Crystal, Space group, Case, measured, Method, Remark, Result
LiReO3, R3c, -, -, DFT (r2SCAN), -, electronic DOS in a window of about ±0.2 eV centered on the Fermi energy 0.459 states/eV per atom
Y5Rh2O12, C2/m, -, -, optPBE-vdW, doubtful: it includes the strain energy of another functional's geometry, formation enthalpy -2.88 eV/atom
CsCl-type GdAl, -, -, -, hybrid DFT (HSE06), -, electronic DOS in a window of about ±0.2 eV centered on the Fermi energy 0.249 states/eV per atom; spin polarization near E_F 1.77 %; maximum site-projected spin moment 6.934 μ_B
tetragonal Co4 Ni1 Pd2 Pt3, P4/mmm, -, -, DFT (r2SCAN), -, lowest zone-center optical phonon frequency (negative if imaginary) 45.49 cm⁻¹
HfZr3Se8, R-3m, "neutral Hf-on-Zr antisite, 24-atom cell, from the pure elements", -, HSE06+D3(BJ), doubtful: it includes the strain energy of another functional's geometry, defect formation enthalpy ΔH_f 0.04 eV
monoclinic Cu1 K1 Mg1 S2, P2/c, "neutral Mg vacancy (V_Mg), 40 atoms per supercell", -, r2SCAN+D3(BJ), -, net magnetic moment of the simulation cell (spin only) 2 μ_B; maximum site-projected spin moment 0.298 μ_B
monoclinic Ag2 S3 Se2 Sr2 Zr1, C2/m, -, -, DFT (PBEsol), -, cell volume per atom 22.9 A^3/atom
Fe1 O6 Pd2, -, "neutral Pd-on-Fe antisite defect (Pd_Fe) in a sheet, 36 atoms per supercell", -, DFT (r2SCAN), -, net magnetic moment of the simulation cell (spin only) 12 μ_B
tetragonal Pd2 Te1, I4/mmm, -, -, r2SCAN+rVV10, -, cell volume per atom 17.6 A^3/atom
orthorhombic Co1 Fe5 Pd3 Pt1, Pmm2, -, -, DFT (r2SCAN), -, electronic DOS in a window of about ±0.4 eV centered on the Fermi energy 0.712 states/eV per atom; spin polarization near E_F -65.49 %; maximum site-projected spin moment 3.312 μ_B; Fe5CoPt4–Fe5CoPd4 mixing energy (Pmmm endmembers as reference) -0.212 meV atom⁻¹
Zr2PtGa2, P4/mbm, "(100) surface, 9.7 Å film", -, HISS, -, E_vac − E_F 3.47 eV
monoclinic Ca1 Ge1 Pd1, P21/c, "(010)-oriented surface, slab thickness = 11.4 Å", -, SOGGA, doubtful: it includes the strain energy of another functional's geometry, surface energy 1.20 J m⁻²
monoclinic Ga1 O5 Sr1 W1, C2/c, "W-site Nb (Nb_W), 1 in every 4 substituted", -, hybrid DFT (HSE06), -, electronic DOS in a window of about ±0.4 eV centered on the Fermi energy 0.185 states/eV per atom
tetragonal As1 Ba1 Cu1, I41md, "(110)-oriented surface, slab thickness = 9.4 Å", -, HISS, -, computed E_gap 1.26 eV
Ag4Sn, I4/m, -, -, DFT (PBEsol), -, electronic DOS in a window of about ±0.4 eV centered on the Fermi energy 0.296 states/eV per atom
InGa4As5, Cm, "(010) surface, 4.1 Å film", "Ga0.8In0.2As (alloy, F-43m): band gap 1.13 eV (film, 300 K, direct, epitaxial single crystal on (100) GaAs, n = 1e17 to 1e18 cm-3, electroreflectance)", HSE12s, -, computed smallest valence-to-conduction band gap at the same k-point 2.387 eV
tetragonal Ag3 Al3 Cu1, I4mm, "Ag-site Pb (Pb_Ag) (next to 4 Ag, 5 Al and 4 Cu), 1 in every 15 substituted", -, hybrid DFT (HSE06), -, energy of substitution 1.50 eV
tetragonal Pb1 Se2 Sn1, P4/nmm, "(100)-oriented surface, slab thickness = 4.4 Å", -, hybrid DFT (HSE06), -, computed smallest valence-to-conduction band gap at the same k-point 1.996 eV
Hf2Pd, Fd-3m, "neutral N interstitial, 24-atom cell", -, r2SCAN+rVV10, -, electronic DOS in a window of about ±0.4 eV centered on the Fermi energy 0.811 states/eV per atom
orthorhombic Cd4 O1 S3, Pmn21, -, -, hybrid DFT (HSE06), -, lattice parameter along the a axis 8.061 angstrom; lattice parameter b 6.983 angstrom; cell length c 6.527 angstrom; mass per unit volume 5.079 g/cm3; mean nearest-neighbor separation 2.340 angstrom; average distance from S to its 4 nearest neighbors 2.550 angstrom
ZrNi4In, F-43m, "Pd substituting for Ni, 1 in 16", -, r2SCAN+rVV10, -, electronic DOS in a window of about ±0.4 eV centered on the Fermi energy 0.785 states/eV per atom
tetragonal Al5 S8 Zn1, I-4m2, "neutral Zn-on-S antisite defect (Zn_S) (next to 3 Al and 1 Zn), 28 atoms per supercell", -, hybrid DFT (HSE06), -, electronic DOS in a window of about ±0.4 eV centered on the Fermi energy 0.145 states/eV per atom
rhombohedral H1 Na1 Se1 Zn1, R-3m, -, -, DFT (r2SCAN), -, lattice parameter along the a axis 3.958 angstrom; cell length c 32.30 angstrom
V5Pt4Ni, P4/mmm, -, -, DFT (PBEsol), -, electronic DOS in a window of about ±0.2 eV centered on the Fermi energy 0.841 states/eV per atom; G_VRH 138.7 GPa; Hill Young's modulus E_H 353.5 GPa; elastic stiffness coefficient c11 529.0 GPa; elastic stiffness coefficient c12 91.33 GPa; elastic stiffness coefficient c13 173.3 GPa
tetragonal Co4 Ga3 Ta1, I4/mmm, -, -, PET-OMat-S (machine-learned potential), without LO-TO splitting, highest phonon wavenumber at q = 0 (without LO–TO splitting) 246 cm⁻¹
tetragonal Pd2 Sc1 Ti1, P4/mmm, -, -, DFT (r2SCAN), -, lattice parameter along the a axis 3.170 angstrom; cell length c 6.726 angstrom
YCuIn, P-62m, "(10-10) surface, 6.4 Å film", -, DFT (PBEsol), -, E_vac − E_F 3.29 eV
AlB2-type ZrB2, P6/mmm, "Al substituting for B, 1 in 16", -, PET-OMAD-S (machine-learned potential), -, energy of substitution 3.18 eV
tetragonal Al5 P4 Sb1, I-4, "(100)-oriented surface, slab thickness = 17.7 Å", -, BLYP+D3, -, conduction band minimum below the vacuum level 3.74 eV
trigonal C1 Se1 Ta2 Te1, P3m1, -, -, DFT (r2SCAN), -, electronic DOS in a window of about ±0.2 eV centered on the Fermi energy 0.195 states/eV per atom
tetragonal Al1 Pt4 Sc2 Si3, P-4m2, "neutral native Sc interstitial (Sc_i), 40 atoms per supercell", -, MS-PBEl, -, electronic DOS in a window of about ±0.4 eV centered on the Fermi energy 0.497 states/eV per atom
BeCdSSe, P3m1, "(11-20) surface, 13.3 Å film", -, r2SCAN+rVV10, -, computed E_gap 1.95 eV